compound; system; theory; remark; change in Gibbs energy on reaction at 25 °C [kJ mol⁻¹]
aqueous conversion of CH3C(O)OOH + SiF3(Si(GeH3)(SiH3)2) into CH3COOH + SiF3(OSi(GeH3)(SiH3)2); purely implicit solvation in pure water, undissociated molecules at 1 M; DLPNO-CCSD(T)/CBS//B3LYP-D4 plus ωB97M-V/SMD solvation; checked against only a few measurements; -512.0